| Formula | Symmetry | Case | Method | Result |
|---|---|---|---|---|
| C14H10Br2 | P2_1/c | at 1 GPa | PBEsol+D3(BJ) | calculated bandgap energy 3.4 eV |
| HBr phase III | - | +2.4% biaxial strain in the (001) plane, other dimensions held | GW (G0W0@PBE) | calculated Eg (direct) 7.280 eV |